Compound	Symmetry	Functional	Cell volume per atom [Å³/atom]
Zr$_{3}$Ge	P4$_{2}$/n, No. 86	r²SCAN+rVV10	20.9